First-principles data

mTASK gives Mg₂AgGaS₄ [Fmm2] an onset of strong absorption (10 per μm) of 4.560 eV, a reflectance at 589 nm of 11.52 %, a refractive index at 589 nm of 2.027, an extinction coefficient at 589 nm of 0.000, a refractive index at 193 nm of 2.220 and an extinction coefficient at 193 nm of 0.661.
DFT-LDA gives Rb₂AsOF₅ [I4mm] an electron effective mass of 0.97 electron masses.
r2SCAN meta-GGA predicts that a substitutional Se impurity at the Te site (Se(Te)) (site 2 of 4) in Pb₅SnTe₆ [P2/m] (substitution level 1/12) has a substitution energy of -0.2 eV.
HSE06 hybrid DFT predicts that a (112̄0) slab of Ba₂AuO₂I [R3̄m] (8.7 Å thick film) has an electron affinity of 1.3 eV.
evGW0@r2SCAN gives MnBiSe₂I [C2/m] (remark: not the ground state) a computed widest gap near the Fermi level of 1.801 eV and a computed gap between filled and empty levels of 1.801 eV.
GGA-PBEsol gives Sc₆FeCoAg₄ [Amm2] a formation energy of -0.3 eV per atom.
SevenNet-l3i5 (machine-learned potential) gives the (100) surface of PtTe5 [P2/m] (20.4 Å film) a surface energy of 0.1 J/m².
HSE06 hybrid DFT predicts that a neutral native N interstitial (Nᵢ) in ZrWN [P4/nmm] (24 atoms/cell) has a density of states within about 0.4 eV of the Fermi level of 0.500 states/eV per atom.
r2SCAN meta-GGA predicts that a substitutional Ru impurity at the Fe site (Ru(Fe)) in FeIr₂ [P3̄m1] (substitution level 1/9) has a substitution energy of 0.3 eV.
GGA-PBEsol gives a neutral vacancy on the Al sublattice (V(Al)) (site 1 of 2) in Ga₃Al₄P₇ [R3] (28 atoms/cell) (remark: doubtful: the moment doesn't fit the electron count, so bands are partly filled on this k-mesh) a computed widest gap near the Fermi level of 1.234 eV and a computed gap between filled and empty levels of 0.000 eV.
GGA-PBEsol gives a substitutional Ir impurity at the vanadium site (Ir(V)) in B-V₂O₅ [C2/c] (substitution level 1/8) a net spin moment of the cell of 2 μB and a largest spin moment on one atom of 0.679 μB.
HSE06 hybrid DFT gives a neutral native Ba interstitial (Baᵢ) in Cs₂BaSn₂Te₄ [C2/m] (27 atoms/cell) a computed widest gap near the Fermi level of 1.158 eV and a computed gap between filled and empty levels of 1.158 eV.
TASK gives a 2D form of Pd₂Se₃ [Cmcm] (number of layers: 2) a computed smallest direct gap of 0.722 eV.
HSE06 hybrid DFT gives HfRhGe [P6̄2m] (remark: doubtful: it includes the strain energy of another functional's geometry) a formation energy of -1.0 eV per atom.
GGA-PBEsol predicts that a substitutional Cr impurity at the Mo site (Cr(Mo)) in TiTaWMo [F4̄3m] (substitution level 1/8) has a substitution energy of 0.5 eV.
GGA-PBEsol predicts that a substitutional Al impurity at the Si site (Al(Si)) in NaInSi₂O₆ pyroxene (substitution level 1/8) has a substitution energy of 2.5 eV.